Within hybrid DFT (HSE06), InB$_2$P$_3$ (space group P3m1, no. 156) is found to have a theoretical band gap of 0.00 eV.
Within r2SCAN+SOC, PbGe$_3$C$_2$ (space group P3m1, no. 156) (at 5 GPa) is found to have a theoretical band gap of 0.00 eV.